| compound | space group | case | functional | remark | result |
|---|---|---|---|---|---|
| amorphous In-Ga-Zn-O (In:Ga:Zn = 1:4:1) | - | O atom (bonded to 2 Ga and 1 Zn at 1.80 to 2.19 Å), defect-free, melt-quenched sample 4 | HSE06 on r²SCAN geometries | such values missed their lab check; a learned potential made the glass | electric quadrupole coupling constant C_Q of the O-17 nucleus 6.48 MHz |
| a-In2O3 | - | O atom (bonded to 4 In at 2.16 to 2.34 Å), defect-free, melt-quenched sample 7 | HSE06 on r²SCAN geometries | such values missed their lab check; a learned potential made the glass | electric quadrupole coupling constant C_Q of the O-17 nucleus 4.05 MHz |
| beta-Si3N4 | P63/m | Mg on Si's site next to Ti on Si's site, net spin 1 μB at charge -1 and 0 μB at charge -2 | DD-r²SCAN | such values missed their lab check | reorganization energy in charge state -1, from the optimized geometry of charge state -2 0.89 eV; S (q = -1, from the q = -2 geometry) 12; accepting-mode phonon energy ħΩ for charge state -1, along the -1/-2 configuration coordinate 68 meV; reorganization energy in charge state -2, from the optimized geometry of charge state -1 1.01 eV; S (q = -2, from the q = -1 geometry) 12; accepting-mode phonon energy ħΩ for charge state -2, along the -1/-2 configuration coordinate 78 meV |
| monoclinic GaInO4Zn | P2/m, No. 10 | Ga antisite on the Zn site complexed with an In vacancy defect, cation-ordered structure, In site coordinated by 6 O, average distance 2.19 Å, total magnetic moment 2 μB for q = 0 and 1 μB for q = -1 | DD-r²SCAN | one charge is never the lowest (negative U); the same atoms are lower as another defect; such values missed their lab check | emission FWHM at 0 K for electron capture in charge state 0 0.52 eV |
| (110) facet of CuCl | - | reaction Cu* + Cl* + CH3OH(g) → Cu vacancy + Cu(OCH3)(g) + HCl(g) at a top Cu atom (originally bonded to 3 Cl), 1.60 nm² surface cell | RPBE//r²SCAN+rVV10 | r2SCAN+rVV10 missed its lab check on which materials etch; the whole slab distorted, so it may not be the real surface | energy change of the overall reaction per etched atom 2.82 eV |
| Hhfac adsorbed on Rh(100) | - | Hhfac: hexafluoroacetylacetone (enol) | RPBE//rev-vdW-DF2 | the same calculation in rev-vdW-DF2 missed its lab check | ΔE_ads (negative for stable adsorption) -0.42 eV; energy of formation from H2O(g), CH4(g), HF(g) and H2(g) 10.91 eV |
| Si(100)-(2×1) with F-saturated dimers (1 F on each dimer Si) | - | one impact of a neutral 25 eV Cl atom, perpendicular incidence, target point 0.1 Å from the highest Si, line 0.59 Å from F lying 1.5 Å above the top and 0.10 Å from Si lying at the top, substrate at 0 K | r²SCAN+rVV10 on r²SCAN geometries | not checked against measurements; one trajectory, not a mean | irreversible energy change: relaxed slab with the Cl and all ejecta at rest, over the untouched slab and the free projectile 1.32 eV |
| tetragonal Si2W | I4/mmm, No. 139 | K dissolved, chemical potentials bounded by the elemental phases or spontaneous vacancy formation, competing compounds not considered | r2SCAN meta-GGA | this method missed its lab check; may not be converged with the cell's size; this route is in doubt | equilibrium activation energy Q for diffusion via Si vacancies in the W-rich limit, measured from its lowest-energy site 1.96 eV; activation energy for Si-vacancy-mediated diffusion at equilibrium under Si-rich conditions, referenced to the most stable site 2.43 eV |
| amorphous In-Ga-Zn-O (In:Ga:Zn = 2:1:3) | - | Zn atom (bonded to 4 O; 3.91 Å from the defect) at an O vacancy (charge 0; the missing O was bonded to 3 In and 1 Zn; nearest metals In at 1.9 Å, Zn at 2.3 Å, In at 2.4 Å, In at 2.5 Å and Zn at 2.8 Å) | r2SCAN meta-GGA | such values missed their lab check; a learned potential made the glass; it may ionize in a larger cell | C_Q(⁶⁷Zn) -16.5 MHz; ηQ 0.74 |
| gaseous RhFCl | - | name: chlorofluororhodium | binary-encounter-Bethe (BEB) theory on Hartree-Fock orbitals with an ωB97M-V threshold | not checked against measurements | rate coefficient for ionization by electron impact (Maxwell–Boltzmann distribution, k_BT_e = 2 eV) 1.2e-16 m³/s; rate coefficient for ionization by electron impact (Maxwell–Boltzmann distribution, k_BT_e = 3 eV) 1.2e-15 m³/s; rate coefficient for ionization by electron impact (Maxwell–Boltzmann distribution, k_BT_e = 5 eV) 9e-15 m³/s |
| (101) surface of α-cristobalite SiO2 with Si-CH3 groups at a coverage of 4.9 nm⁻² | - | F atom (in CHF2; bonded to C; one of 2 alike) of reacted CF2 (turned into CHF2 (with H from the slab, on C)), adsorbate coverage of 0.61 per nm² | PBEsol ΔSCF on r²SCAN+rVV10 geometries | not checked against measurements; other products may be lower | F 1s binding energy shift relative to F bonded to C in gas-phase CF2 -3.70 eV |
| 3C-SiC | F-43m | C on Si's site next to C on Si's site, 3C polytype, charge +1, spin 1/2, about Cs symmetry, nucleus: Si with 4 C at 1.87 to 1.90 Å, 1.9 Å from the atom with the most spin, mean of 2 alike | HSE06 hybrid DFT | - | spin-up minus spin-down electron count in the atom's Voronoi cell 0.008 electrons; l = 0 projected spin population in the atom's PAW sphere -0.004 electrons; p contribution to the site's PAW-sphere spin magnetisation -0.008 electrons; d-projected spin magnetization within the atom's PAW sphere 0.010 electrons |
| wurtzite AlN | - | Al-site Mg complexed with an Al vacancy defect, total magnetic moment 2 μB for q = +2 and 1 μB for q = +1, metastable configuration at q = +1 | HSE06 hybrid DFT | the same atoms are lower as another defect; one charge is never the lowest (negative U); such energies were too low in their lab check | vertical emission energy for radiative capture of an electron by the defect in charge state +2 4.00 eV; E_opt (vertical), hole photoionization to the valence band from charge +2 1.59 eV |
| α-Al2O3 | R-3c | Tc on Al's site, charge +2, spin 1, about C1 symmetry, nucleus: O with 3 Al at 1.91 to 2.07 Å and 1 Tc at 1.99 Å, 1.99 Å from the atom with the most spin | HSE06 hybrid DFT | - | ¹⁷O A-tensor eigenvalue of smallest magnitude 1.47 MHz; ¹⁷O principal hyperfine coupling constant (middle by magnitude) 2.43 MHz; largest-magnitude principal value of the ¹⁷O hyperfine tensor -8.42 MHz; core-polarization contribution to the ¹⁷O isotropic hyperfine coupling constant 1.67 MHz |
| an extra Ni atom in amorphous La2Hf2O7 | - | mean over cells' lowest sites | r²SCAN+rVV10 on r²SCAN geometries | not checked against measurements; a learned potential made the glass | transition level ε(+3/+2) measured from the VBM 0.61 eV; transition level ε(+2/+1) measured from the VBM 1.90 eV; transition level ε(+1/0) measured from the VBM 2.66 eV; acceptor ionization energy (0/−1) 3.61 eV |
| As-substituted GaN (P63mc, N-site dopant fraction 2.78%, dopant concentration 1.2×10²¹ cm⁻³) | - | periodic charge-neutral doping, pristine r2SCAN lattice constants, SOC not included | TASK on r²SCAN geometries | not checked against measurements; the valence band edge is ill-defined | calculated VBM-referenced mean energy of the in-gap impurity band (IB) 0.26 eV; calculated low-energy edge of the impurity band in the forbidden gap, measured from the VB top 0.04 eV; calculated upper limit of the impurity-induced band of gap states above the valence band maximum (VBM) 0.56 eV; fractional occupation of the impurity band in the band gap 100 %; As character of the in-gap impurity band 23 %; degree of localisation of the in-gap impurity band on the atoms neighbouring As 15 % |
| amorphous In-Zn mixed oxide with a molar In-to-Zn ratio of 5:1 | - | Zn atom (neighbours O at 1.98, 1.98 and 2.05 Å; H at 1.63 Å; nearest metal In at 3.16 Å; 1.63 Å from the defect) at an O vacancy holding two H (charge +2; as one H on metal and a hydroxyl; the missing O was bonded to 2 In and 1 Zn; nearest metals Zn at 1.9 Å, In at 2.3 Å, In at 2.5 Å, Zn at 2.7 Å and In at 3.4 Å) | HSE06 ΔSCF on r²SCAN geometries | not checked against measurements; a learned potential made the glass; without the cell's charged background, about 0.2 eV higher per unit of positive charge | Zn 2p core-level shift (CLS) from the mean Zn binding energy in the pristine film 0.35 eV |
| Ga vacancy near the interface of a SiO2 layer on a GaN(1-100) substrate | - | depth 1.5 Å in GaN from interface 2, 4 N nearest neighbours | r2SCAN meta-GGA | one site in one model; shallow levels aren't counted; the defect moves or rebonds away from this site | stable charge state q at EF = EV (GaN) 3 e; favored charge state under n-type-limit conditions, EF = EC of GaN -3 e |
| OH-terminated amorphous HfO2 (6.7 OH nm⁻²) | - | surface O atom (bonded to H and Hf, and to Hf of the adsorbate; donating an H bond to O; 0.9 Å below the adsorbate-free surface's top heavy atom) beside the adsorbed product of the step O-H* + O-Hf(NEtMe)3* → (O)2Hf(NEtMe)2* + HNEtMe (earlier: Hf(NEtMe)4 binds at O-H and loses NEtMe as HNEtMe), adsorbate coverage of 0.84 per nm² | PBEsol ΔSCF on r²SCAN+rVV10 geometries | its lab check passed, but had no case like this; one small patch, and a learned potential made the glass; the product may have lower forms | O 1s binding energy (referenced to the vacuum level of the adsorbate-free surface, calibrated to one measured line) 536.21 eV; O 1s relative binding energy (substrate line set to zero) 1.70 eV |
| A-type La2O3 | - | La-site Ni, charge +1, spin 2, about Cs symmetry, nucleus: Ni with 4 O at 1.86 to 1.93 Å, part of the defect and with the most spin | PBEsol on HSE06 geometries | not checked against measurements; a lower, rearranged state exists | ⁶¹Ni quadrupole coupling constant -23.7 MHz |
| gaseous Hf(NMe2)2(OMe) | - | name: bis(dimethylamido)(methoxo)hafnium | G0W0@ωB97X-D3(BJ)//ωB97X-D3(BJ) | not checked against measurements | binding energy of occupied level 1 counted down from the HOMO, degenerate levels counted once 5.7 eV; binding energy of occupied level 2 counted down from the HOMO, degenerate levels counted once 8.2 eV; binding energy of occupied level 3 counted down from the HOMO, degenerate levels counted once 8.5 eV; binding energy of occupied level 4 counted down from the HOMO, degenerate levels counted once 10.2 eV; binding energy of occupied level 5 counted down from the HOMO, degenerate levels counted once 10.6 eV; binding energy of occupied level 6 counted down from the HOMO, degenerate levels counted once 11.3 eV |
| gas-phase dissociative electron attachment e⁻ + Nb(O)Et3 → NbEt3 + O⁻ | - | - | ωB97M-V//ωB97X-D3(BJ) | not checked against measurements | thermochemical threshold Eth(0 K) 6.24 eV |
| Cl substituting for Si at the coincidence interface of B20 CoSi(001) with TiN(001) | - | substituting on the most open Si site, one solute atom per 0.77 nm², matched at 4:9 surface cells, rotated by 0°, TiN strained by -2.4% and -2.4% | r2SCAN meta-GGA | not checked against measurements; an idealized interface, with no sites tried inside the TiN; r2SCAN probably overstates its magnetism; the host has moments that may be an artifact; the interface was relaxed in a higher electronic state | segregation energy relative to a substitutional site in bulk CoSi (negative = favorable segregation) -2.98 eV |
| N(CH3)2 elimination from surface-bound Mo(N(CH3)2)4, giving adsorbed Mo(N(CH3)2)3 and adsorbed N(CH3)2, on Mo(321) with 5.4 Si atoms/nm² preadsorbed | - | surface cell area 1.67 nm² | harmonic transition-state theory on optB88-vdW//rev-vdW-DF2 | the same calculation in rev-vdW-DF2 missed its lab check on clean surfaces' barriers; the barrier may be too high, as the path starts above the reactants' lowest state; only an estimate, as no saddle converged; may be too fast, as any rise to the separated fragments isn't counted | decadic logarithm of the forward rate coefficient in s⁻¹ at 200 °C 5.5; decadic logarithm of the forward rate coefficient in s⁻¹ at 300 °C 6.9; decadic logarithm of the forward rate coefficient in s⁻¹ at 400 °C 7.9; log10 of the reactive sticking coefficient at 300 °C -0.2 |